First-principles data

[r2SCAN] GaMoTi (P63/mmc), NSP calculation: average volume per atom = 15.2 Å³/atom